Computed values

compound & space group & system & functional & remark & result \\
\hline
monoclinic Ga2IrO6 & C2, #5 & - & DFT-HSE06 & - & computed least direct gap 1.49 eV; density 7.74 g/cm³; energy above competing phases 167 meV/atom \\
cubic Cu3Os4O12 & Im-3, #204 & - & r2SCAN+U & - & bulk modulus 250 GPa \\
rhombohedral Fe3NiGe4 (10-11) & R3, #146 & - & DFT-r2SCAN & - & surface energy 1.1 J/m² \\
monoclinic Si3PCl & C2/m, #12 & - & DFT-HSE06 & - & computed band gap 1.3 eV \\
NaSrNbVO6 & P21 & (100) surface & DFT-r2SCAN & - & surface energy 1.0 J/m² \\
trigonal In5Si2 & P3m1, #156 & - & DFT-r2SCAN & - & net moment 0.0 μB per atom \\
orthorhombic HfO(CO3) & Pbca, #61 & - & r2SCAN+rVV10 & - & volume 10 Å³ per atom \\
CuMn4GaSe8 & F-43m & - & DFT-r2SCAN & - & bulk modulus 70 GPa \\
monoclinic Ba2La2NbAs5 & P21/m, #11 & - & DFT-r2SCAN & - & energy of formation -1.4 eV per atom \\
Ruddlesden-Popper Ba2ZrO4 & I4/mmm & - & DFT-r2SCAN & - & density 6.02 g/cm³; energy above competing phases -9 meV/atom; cohesive energy 6.40 eV/atom \\
rhombohedral La3Th9Sb13Te3 & R3, #146 & - & DFT-HSE06 & - & computed band gap 0.3 eV \\
monoclinic BaLa5Ir3 & C2/m, #12 & - & DFT-r2SCAN & - & energy of formation -0.6 eV per atom \\
monoclinic SbSeS & C2/m, #12 & spin polarization neglected & r2SCAN+rVV10 & - & energy of formation -0.2 eV per atom \\
PrEuTiO4 & P21/c & - & r2SCAN+U & - & density 6.82 g/cm³; energy above competing phases 62 meV/atom \\
LiCa6Ni5N6 & Pmmm & - & DFT-r2SCAN & - & energy of formation -0.8 eV per atom \\
rhombohedral ScOBr & R-3m, #166 & - & r2SCAN+rVV10 & - & energy of formation -3.1 eV per atom \\
orthorhombic MnCoSn & Cmcm, #63 & - & DFT-r2SCAN & - & bulk modulus 104 GPa \\
orthorhombic AuSiTe & Pbcn, #60 & spin polarization neglected & r2SCAN+rVV10 & - & energy of formation -0.1 eV per atom \\
monoclinic Ba2Sr2MnFeTa2O12 & C2/m, #12 & - & DFT-r2SCAN & - & computed band gap 1.0 eV \\
L21 Fe2CrGa & Fm-3m & (331) surface & DFT-PBEsol & - & surface energy 2.6 J/m² \\
orthorhombic TiIrAs & Pnma, #62 & - & r2SCAN+rVV10 & - & energy of formation -0.8 eV per atom \\
tetragonal KSr5Ti4TaVN12 & P4mm, #99 & - & DFT-r2SCAN & - & density 5.05 g/cm³; energy above competing phases 39 meV/atom; cohesive energy 5.56 eV/atom; states at Fermi level 0.08 per eV per atom \\
Sr3Y2Sb4 & Pmc21 & - & DFT-r2SCAN & - & volume 35 Å³ per atom \\
Sc2MoO6 & Pc & - & DFT-r2SCAN & - & energy of formation -3.1 eV per atom \\
tetragonal CuHfF2 & P-4, #81 & - & DFT-r2SCAN & the magnetic order is undecided & net moment 0.0 μB per atom \\
rhombohedral BaIn2Ge2As2 & R-3m, #166 & - & r2SCAN+rVV10 & - & volume 28 Å³ per atom \\
CrAl3C3 & R3m & - & DFT-PBEsol & - & bulk modulus 173 GPa \\
cubic Be13Si2P6 & I-43m, #217 & - & DFT-r2SCAN & - & shear modulus 81 GPa; Young's modulus 190 GPa \\
tetragonal Sr9LaNi5O20 & I4, #79 & - & DFT-r2SCAN & - & centre of the filled O p states -1.85 eV \\
MnRh3Al4 & Im-3m & - & revTPSS & - & volume 13 Å³ per atom \\
triclinic BaHf15O31 & P1, #1 & - & DFT-r2SCAN & - & volume 12 Å³ per atom \\
cubic Mg6ReO8 & Fm-3m, #225 & - & DFT-r2SCAN & - & net moment 0.0 μB per atom \\